First-principles data

With r2SCAN+rVV10, we obtain for the ligand transfer F* + HCl → Cl* + HF, which hands Cl to a top Hf atom (originally bonded to 5 F and 3 O) on fluorinated monoclinic HfO2(-111), with 18.3 F per nm² (1.31 nm² cell) (remark: the ligand ends on another atom; the starting site has a lower form; the surface is metastable, as it has a lower form) a Cl-Hf distance in the product between the atoms that were meant to bond of 4.30 Å.